Calculated properties

Compound  Symmetry  Functional  Theoretical band gap [eV]
Mg4PdAu5  C2/m  DFT-r2SCAN  0.00